Calculated properties

Within rev-vdW-DF2, CO2 in Pnma is found to have a magnetization M of 0.0 μ_B/atom.

the V-Ir-Sn compound V6IrSn in Pm-3 was studied in DFT (r2SCAN), where its magnetization M equals 0.0 μ_B/atom.

Within DFT-PBEsol, V6CN in P-1 is found to have a magnetization M of 0.0 μ_B/atom.

defect chalcopyrite CdAl2Se4 was studied in DFT (r2SCAN), where its magnetization M equals 0.0 μ_B/atom.

thallium aluminum molybdenum oxide (TlAl3Mo3O11) in P63mc was studied in DFT (r2SCAN), where its magnetization M equals 0.0 μ_B/atom.

thallium niobium sulfide (Tl3NbS4) in I-43m was studied in r²SCAN+rVV10, where its magnetization M equals 0.0 μ_B/atom.

Rb3Zr2I7 in C2/c was studied in r²SCAN+rVV10, where its magnetization M equals 0.0 μ_B/atom.

Within DFT (r2SCAN), vanadium cobalt phosphide (VCoP) in Pnma is found to have a magnetization M of 0.0 μ_B/atom.

lead lutetium yttrium oxide (Pb2Lu11Y11O36) in Pm was studied in DFT (r2SCAN), where its magnetization M equals 0.0 μ_B/atom.

nickel boride (Ni5B3) in I4/mcm was studied in DFT (r2SCAN), where its magnetization M equals 0.0 μ_B/atom.

Sr10Ca2Ga4Al10O32Te in I-4 was studied in DFT (r2SCAN), where its magnetization M equals 0.0 μ_B/atom.

Within r²SCAN+rVV10, Cd2In8SnSe3S13 in R3m is found to have a magnetization M of 0.0 μ_B/atom.